Q: What does r2SCAN give for the point defect V_La^{0} in trigonal La3RhAg2In3 (P31m) (27-atom supercell)?
A: The DOS within ~0.4 eV of EF is 0.777 states/eV per atom.

Q: What does HSE06 give for monoclinic Fe8Ir (C2/m)?
A: The DOS within ~0.4 eV of EF is 0.408 states/eV per atom, the spin polarisation in the vicinity of the Fermi level is -53.31 % and the maximum local spin moment is 3.051 Bohr magnetons.